| compound | space group | method | result |
|---|---|---|---|
| IrLa2PdSi4 | Amm2 | r2SCAN meta-GGA | unscreened free-carrier plasma energy ħω_p 4.41 eV; minimum principal-axis bare plasma energy ħω_p,min 2.31 eV; lowest plasmon energy 15.50 eV; solar absorptance of an opaque sample 45 %; daylight transmittance of a 10 nm film 31 %; hyperbolic bandwidth 0.00 eV |
| HgS4Y2 | Fd-3m | r2SCAN+rVV10 | density of states effective mass for electrons 0.15 m_0; effective conduction band density of states (300 K) 1.5e+18 cm⁻³; energy distance from the lowest conduction band to the next 1.56 eV; effective hole mass 0.96 m_0; hole DOS effective mass 2.5 m_0; 300 K effective density of valence-band states N_V 9.8e+19 cm⁻³ |